DFT results

At the r²SCAN ΔSCF level, a Ga atom (neighbours O at 1.86, 1.87, 1.89 and 2.18 Å; H at 1.72 Å; nearest metal Ga at 2.87 Å; 1.72 Å from the defect) at an O vacancy holding one H (charge -1; as H on metal; the missing O was bonded to 2 Ga and 1 Zn; nearest metals Ga at 1.8 Å, Ga at 1.9 Å, Ga at 3.1 Å, Ga at 3.1 Å and Zn at 3.3 Å) in amorphous Ga-Zn oxide (Ga:Zn = 2:1) (remark: not checked against measurements; a learned potential made the glass; metals trap two of the electrons; without the cell's charged background, about 0.2 eV higher per unit of positive charge) shows a core-level Ga 2p binding-energy shift (relative to its element's mean in the defect-free film) of 0.48 eV.
According to GGA-PBEsol, the band of the Si-O stretch of OH bonded to Si (mixed with the motion of the slab's own bonds; bend of OH bonded to Si; the higher in wavenumber of 2 such; 2 modes per cell) at the reacting site after the step O-H* + SiMe3(NEt2) → O-SiMe2(NEt2)* + CH4 on α-cristobalite SiO2(101) with 4.9 single silanols per nm² (1.6 nm² cell) (remark: not checked against measurements; the product may have lower forms; rough, from few k-points) has an infrared intensity (per cell, summed over both in-plane directions) of 210 km/mol.
According to r²SCAN, an O atom (bonded to 3 In and 1 Ga; 3.84 Å from the defect) at interstitial H (charge +1; as a hydroxyl; nearest metals Ga at 2.4 Å, Zn at 2.5 Å, Ga at 3.2 Å, Ga at 3.3 Å and In at 3.4 Å) in a-InGaZnO₄ obtained at a quenching rate of 270 K ps⁻¹ (remark: such values missed their lab check; a learned potential made the glass) has a quadrupole coupling C_Q of ¹⁷O of -2.20 MHz and a field-gradient asymmetry η of 0.65.
According to optB86b-vdW on r²SCAN geometries, vacancy-mediated Sb diffusion in tungsten carbide W₂C (space group P3̄1m, #162) (occupying the W lattice site, associated with a missing W atom) (remark: not checked against measurements; activation energies built on it missed their lab check) has a migration barrier (within the (001) plane) of 3.82 eV, a upper bound on the migration barrier (in all three dimensions) of 3.98 eV and a top of the highest hop in which the guest moves (above the lowest guest-vacancy pair) of 3.82 eV.
According to PBEsol on r²SCAN geometries, vacancy-mediated Sb diffusion in niobium nitride NbN (space group P6̄m2, #187) (at a Nb lattice site with a paired Nb vacancy, rich limits bounded by the pure elements or by spontaneously forming vacancies, no competing compounds included) (remark: the same calculation in r2SCAN missed its lab check; diffusion in real samples may be far faster) has an activation energy of diffusion with equilibrium vacancies (Nb-rich) of 6.47 eV and an activation energy of diffusion with equilibrium vacancies (N-rich) of 3.80 eV.
At the optB88-vdW//rev-vdW-DF2 level, the reaction SiH2OCH(CH3)2* → SiHOCH(CH3)2* + H* on Si/Ti-terminated Ti5Si3(0001) (remark: the same calculation in rev-vdW-DF2 missed its lab check; the program warned about an electronic state; the barrier may be too low, as DFT didn't follow the whole path) shows an activation barrier from the adsorbed reactant of 0.75 eV.
According to HSE06 ΔSCF on r²SCAN+rVV10 geometries, a C atom (in C7H11HfN; bonded to H, 2 C and Hf; one of 5 alike) of the adsorbed product of the step O-H* + O-Hf(C5H5)(NMe2)2* → (O)2Hf(C5H5)(NMe2)* + HNMe2 (earlier: HfCp(NMe2)3 binds at O-H and loses NMe2 as HNMe2) on hydroxylated m-HfO₂(001) at a bridging OH coverage of 7.6 nm⁻² (areal coverage of 0.95 per square nanometer) (remark: its lab check passed, but had no case like this; the product may have lower forms) has a core-level C 1s binding energy (from the vacuum level of the adsorbate-free surface, calibrated to one measured line) of 289.93 eV.
According to HISS, a germanium vacancy (V_Ge) in the vicinity of the Ge(001)-GeO₂ interface (interface 1, 2.1 Å deep in Ge, site with Ge coordination number 4, μe at the VBM of Ge, Ge as the atomic reservoir) (remark: one site in one model; the defect moves or rebonds away from this site; includes a wider rearrangement of the stack; not converged with the cell's size; not checked against measurements) has a formation energy (charge 0) of 1.95 eV, a formation energy (charge -1) of 2.35 eV and a formation energy (charge -2) of 3.09 eV.
At the HSE level, C replacing N next to S replacing N in wurtzite AlN (space group P6₃mc, #186) (lowest formation energy configuration for each q) (remark: not checked against measurements) shows a relaxation volume (charge +1, Fermi level at the valence band top) of 15.5 Å³, a relaxation volume (charge +1, Fermi level at the conduction band bottom) of 22.5 Å³, a slope of the formation energy with tensile biaxial strain in the (001) plane (charge +1, Fermi level at the valence band top) of -262 meV/%, a slope of the formation energy with tensile strain under uniaxial stress along [100] (charge +1, Fermi level at the valence band top, minimum over orientations) of -100 meV/% and a slope of the formation energy with tensile strain under uniaxial stress along [100] (charge +1, Fermi level at the valence band top, maximum over orientations) of -89 meV/%.
At the r²SCAN level, an N vacancy with added F near the interface of Si₃N₄ on the polar faces of GaN (Si₃N₄/GaN interface 1, gallium-polar (0001) orientation of the GaN, 1.4 Å into the GaN) (remark: one site in one model; not checked against measurements) shows a passivation reaction energy (negative if exothermic) exchanging atoms with F2 molecules (Fermi level at mid-gap of GaN) of -4.23 eV and a passivation reaction energy (negative if exothermic) from HF, releasing 1/2 H2 (Fermi level at mid-gap of GaN) of -1.42 eV.
According to r²SCAN+rVV10, the reaction RuO4 → RuO3* + O* (dissociative adsorption) on bare Rh(111) (0.99 nm² cell) (remark: r2SCAN+rVV10's magnetism here may be an artefact) has a zero-point correction to the activation barrier (from the adsorbed state) of -0.03 eV, a zero-point correction to the transition-state energy (relative to the separated reactants) of -0.05 eV, a zero-point correction to the adsorption energy before reaction of -0.02 eV and a zero-point correction to the reaction energy (from the separated reactants to the product) of -0.01 eV.
According to ωB97M-V/C-PCM//B3LYP-D4, cleavage of Si-O in Si(OH)₃-OC(O)CH₃ (cluster model for deposited SiO₂) by anionic OH⁻, in water (1 M etchant, 3 more waters treated explicitly, associative channel) (remark: this method missed its lab check) has a Gibbs energy of the reactant complex relative to the separated reactants (25 °C) of -27.2 kJ/mol, a Gibbs energy of the first transition state relative to the separated reactants (Si-O forms and 2 H transfers, 25 °C) of 24.1 kJ/mol, a Gibbs energy of the intermediate relative to the separated reactants (adduct, 25 °C) of -34.7 kJ/mol, a Gibbs energy of the second transition state relative to the separated reactants (Si-O breaks, 25 °C) of -29.1 kJ/mol and a Gibbs energy of the product complex relative to the separated reactants (25 °C) of -73.4 kJ/mol.
According to harmonic transition-state theory on optB88-vdW//rev-vdW-DF2, HCHO(ads) → HCO(ads) + H(ads) on Ru(0001) at a F precoverage of 11.8 nm⁻² (simulation cell of 1.02 nm² in the surface plane) (remark: the same calculation in rev-vdW-DF2 missed its lab check on clean surfaces' barriers; the barrier may be far too high, as the path may not begin at the reactant's lowest pose; any barrier to entering the layer is left out) has a log10 of the reaction probability per collision from the gas (300 °C, if the layer doesn't block it) of -2.2.
According to transition-state theory on RPBE//r²SCAN+rVV10, the reaction SnH2* → SnH* + H* (decomposition of an adsorbed fragment; the group's H moves to a surface Si atom that is two bonds from its site) bridging the two atoms of one dimer (Si and Si) on otherwise clean Si0.5Ge0.5(001)-2×1, strained to the lattice of Si (−2.0%) (2.36 nm² cell) (remark: r2SCAN+rVV10 missed its lab check on barriers; may be too high, as neighbouring dimers tilt alike at a saddle; may include a dimer's change of tilt; one random arrangement of the alloy) has a log10 of the rate constant of crossing the barrier in s⁻¹ (400 °C) of 10.1, a log10 of the rate constant of crossing the barrier in s⁻¹ (600 °C) of 10.7, a log10 of the rate constant of crossing the barrier in s⁻¹ (800 °C) of 11.1 and a log10 of the rate constant of crossing the barrier in s⁻¹ (1000 °C) of 11.4.
According to HSE06 on r²SCAN geometries, an In atom (bonded to 5 O; 3.57 Å from the defect) at an O vacancy (charge 0; the missing O was bonded to 3 In; nearest metals In at 1.7 Å, In at 1.9 Å, In at 2.0 Å, In at 3.6 Å and Zn at 3.7 Å) in amorphous mixed oxide of indium, gallium and zinc in the atomic proportions 3:1:1 (remark: such values missed their lab check, which had only other elements; a learned potential made the glass) has a quadrupole coupling C_Q of ¹¹⁵In of -214 MHz.
At the r²SCAN on HSE06 geometries level, Al replacing Si next to a H interstitial defect in zircon-type HfSiO₄ (charge -1, spin 1/2, about C1 symmetry, nucleus: O with 1 Si at 1.64 Å and 2 Hf at 2.15 to 2.19 Å, 2.1 Å from the atom with the most spin) (remark: this charge is never the stable one) shows a quadrupole coupling eQVzz/h of ¹⁷O of -2.69 MHz and a net spin on the atom (in its Voronoi cell) of 0.051 electrons.
At the ωB97M-V/SMD//B3LYP-D4 level, the second intermediate in the aqueous cleavage of the Si-N bond of Si(NH2)3-NH2 (a cluster model of silicon nitride) by F⁻ (2 further explicit waters, etchant at 1 mol/L, associative path; at this point: adduct) shows a Si-N Wiberg bond order (bond to the leaving group) of 0.42, an intrinsic atomic orbital charge on the central Si of 1.76 e, an intrinsic atomic orbital charge on the leaving N of -0.79 e and a Si-F Wiberg bond order (new bond) of 0.47.
According to HSE06 on r²SCAN geometries, a Zn atom (neighbours O at 1.95, 2.00 and 2.32 Å; H at 1.56 Å; nearest metal Zn at 2.77 Å; 1.56 Å from the defect) at an O vacancy holding one H (charge -1; as H on metal; the missing O was bonded to 1 Ga and 2 Zn; nearest metals Zn at 1.5 Å, Ga at 1.6 Å, Zn at 1.9 Å, Ga at 3.2 Å and Zn at 3.2 Å) in amorphous Ga-Zn oxide (Ga:Zn = 1:2) (remark: such values missed their lab check; a learned potential made the glass; metals trap two of the electrons, and in HSE06 such forms are almost never as stable as charge +1; the sign means little, as η is near 1) has a quadrupole coupling C_Q of ⁶⁷Zn of -36.5 MHz and a field-gradient asymmetry η of 0.99.
At the HSE level, Al replacing Y next to an O self-interstitial in C-type Y₂O₃ (charge +1, spin 1/2, on the Y site with 6 O at a mean 2.28 Å, about C1 symmetry, nucleus: O with 3 Y at 2.25 to 2.34 Å and 1 O at 2.52 Å, with the most spin) (remark: this charge is never the stable one) shows a principal ¹⁷O hyperfine value (smallest in size) of 73.5 MHz, a principal ¹⁷O hyperfine value (middle in size) of 74.7 MHz, a principal ¹⁷O hyperfine value (largest in size) of -278 MHz and a core-polarization part of the isotropic ¹⁷O hyperfine coupling of 100 MHz.
At the RPBE on r²SCAN geometries level, vacancy-mediated Ge diffusion in vanadium nitride VN (space group P6̄m2, #187) (substitutional on the V site, paired with a V vacancy, chemical potentials limited by the elemental phases or spontaneous vacancy formation, competing compounds neglected) (remark: the same calculation in r2SCAN missed its lab check; a structure wasn't relaxed in its final electronic state; diffusion in real samples may be far faster) shows an activation energy of diffusion with equilibrium vacancies (V-rich) of 6.16 eV and an activation energy of diffusion with equilibrium vacancies (N-rich) of 4.22 eV.
According to r²SCAN on HSE06 geometries, Cl on O's site next to La on Zr's site in monoclinic ZrO2 (space group P21/c) (charge +1, spin 1/2, on the O site with 3 Zr at a mean 2.09 Å, about C1 symmetry, nucleus: O with 4 Zr at 2.17 to 2.28 Å, 2.8 Å from the atom with the most spin) (remark: this charge is never the stable one; in a test radical the isotropic part was over 25% off the all-electron value) has an isotropic ¹⁷O hyperfine coupling a of -6.48 MHz and an axial ¹⁷O hyperfine coupling b (A∥ = a + 2b) of -5.11 MHz.
At the r²SCAN+rVV10 level, one H2 molecule in amorphous GeSe2 (at one cell's bottleneck, in a ring of 11 Ge and 11 Se atoms, centred 2.54 Å from the nearest atom of the undisturbed glass, closest contact H to Se 2.60 Å, at the transition state) (remark: a learned potential made the glass) shows a harmonic wavenumber of the guest with the glass held still (highest mode) of 4320 cm-1, a harmonic wavenumber of the guest with the glass held still (2nd highest mode) of 590 cm-1, a harmonic wavenumber of the guest with the glass held still (3rd highest mode) of 350 cm-1, a harmonic wavenumber of the guest with the glass held still (4th highest mode) of 330 cm-1 and a harmonic wavenumber of the guest with the glass held still (5th highest mode) of 230 cm-1.
According to rev-vdW-DF2//r²SCAN+rVV10, the reaction Ni* + 2 F* + SiI4(g) → Ni vacancy + NiFI(g) + SiFI3(g) at a top Ni atom (originally bonded to 5 F) on NiF₂ (110) (lateral cell area of 1.20 nm²) (remark: r2SCAN+rVV10 missed its lab check on which materials etch) has an overall reaction energy per atom removed of 2.77 eV.
At the r²SCAN level, a Ga atom (bonded to 6 O; 3.46 Å from the defect) at an O vacancy holding one H (charge -1; as H on metal; the missing O was bonded to 3 Ga; nearest metals Ga at 1.5 Å, Ga at 1.7 Å, Ga at 2.0 Å, Ga at 3.1 Å and Ga at 3.3 Å) in non-crystalline Ga₂O₃ (remark: such values missed their lab check; a learned potential made the glass; metals trap two of the electrons) shows a quadrupole coupling C_Q of ⁷¹Ga of -12.9 MHz and a field-gradient asymmetry η of 0.85.
According to optB88-vdW on rev-vdW-DF2 geometries, an ordered monolayer of the thiol C6HF5S (R-SH → RS* + ½ H2, R = pentafluorophenyl) on bare Mo(110) (remark: not checked against measurements; a small difference, which magnifies errors; at one density or more, a packing with broken molecules is lower, so the layer may not last) has a reaction energy per added molecule (on going from 2.86 to 3.58 per nm², negative if favourable) of -3.4 eV.
According to PBEsol on rescaled r²SCAN geometries, the Ti-O pair (Ti on Co's site and interstitial O) in Co (space group Fm-3m) (108-site supercell, 1.83 Å apart, sharing 3 host neighbours, O beside 3 Co) (remark: not checked against measurements) has a binding energy (positive if they attract) of -0.083 eV.
At the HSE06 on r²SCAN geometries level, an O atom (bonded to 2 In and 2 Zn; 3.50 Å from the defect) at interstitial H (charge +1; as a hydroxyl; nearest metals Zn at 2.5 Å, Zn at 2.6 Å, In at 2.8 Å, In at 2.8 Å and In at 3.2 Å) in amorphous mixed oxide of indium, gallium and zinc in the atomic proportions 2:1:2 (remark: such values missed their lab check; a learned potential made the glass; includes a lasting rearrangement of the glass) shows a quadrupole coupling C_Q of ¹⁷O of 2.18 MHz.
At the r²SCAN ΔSCF level, Pb replacing Zn in zinc-blende ZnS (charge 0, atom: S with 3 Zn at 2.31 Å and 1 Pb at 2.74 Å, 2.7 Å from the defect) (remark: such values missed their lab check, which had only other elements) shows a core-level S 2p binding-energy shift (relative to the perfect crystal) of -0.52 eV, an initial-state part of the S 2p shift (relative to the perfect crystal) of -0.36 eV and a final-state (screening) part of the S 2p shift (relative to the perfect crystal) of -0.16 eV.
At the harmonic transition-state theory on RPBE//rev-vdW-DF2 level, Ta(CH₃)₃(NH₃)Cl₂(ads) → Ta(CH₃)₃(NH₂)Cl₂(ads) + H(ads) on ε-TaN(101̄1) (N termination) (remark: the barrier may be far too high, as the path may not begin at the reactant's lowest pose; only an estimate, as no saddle converged; further bonds break past the saddle) shows a log10 of the forward rate constant in s⁻¹ (200 °C) of 0.2, a log10 of the forward rate constant in s⁻¹ (300 °C) of 2.6 and a log10 of the forward rate constant in s⁻¹ (400 °C) of 4.3.
At the transition-state theory with Eckart tunneling on PW6B95-D3(BJ)//ωB97X-D3(BJ) level, the gas-phase protolysis Al(CH3)2I + HI → Al(CH3)I2 + CH4 (remark: the same calculation in ωB97M-V missed its lab check on rates) shows a log10 of the rate constant in cm³ molecule⁻¹ s⁻¹ (100 °C, high-pressure limit) of -15.0, a log10 of the rate constant in cm³ molecule⁻¹ s⁻¹ (200 °C, high-pressure limit) of -14.6, a log10 of the rate constant in cm³ molecule⁻¹ s⁻¹ (300 °C, high-pressure limit) of -14.3 and a log10 of the rate constant in cm³ molecule⁻¹ s⁻¹ (400 °C, high-pressure limit) of -14.1.
According to B3LYP-D4/C-PCM with no outer waters, Sc(HSO₄)(H₂O)₆²⁺ (aq) (capped octahedral, singlet, ligand bound by 1 sulfuryl O, protonated at sulfuryl O; ligand, in any protonation state: sulfate) has a bond length from Sc to the ligand's sulfuryl O of 2.099 Å, a shortest bond length from Sc to water of 2.167 Å and a longest bond length from Sc to water of 2.282 Å.
According to r²SCAN, interstitial F near the interface of HfO2/SiO2 on Si(001) (model 2) (0.2 Å into the amorphous SiO2 from interface 3, the second interface of SiO2 with HfO2, bonded to 1 Hf at charge -1) (remark: one site in one model; shallow levels aren't counted) has a stable charge across the gap of Si of -1 e.